Calculated properties

Q: What does GW (G₀W₀@LDA) give for tetragonal calcium zirconate (CaZrO<sub>3</sub>) (space group P4mm)?
A: The calculated minimum vertical band gap is 5.666 eV.

Task: estimate the DFT-PBEsol result for tetragonal ordered NaMnAs<sub>0.5</sub>Sb<sub>0.5</sub> (space group P4mm).
Answer: formation energy from the elements -0.26 eV per atom

Q: What does HSE06@PBE give for MgZnSi2As4 (space group I-4) (-1.2% uniaxial strain along [110])?
A: The calculated band gap is 1.87 eV.

Task: estimate the Stillinger-Weber (force field) result for a two-dimensional structure of tungsten disulfide (WS<sub>2</sub>) (+1.5% biaxial strain in its plane) (remark: without LO-TO splitting).
Answer: highest phonon wavenumber at q = 0 (without LO–TO splitting) 487 cm⁻¹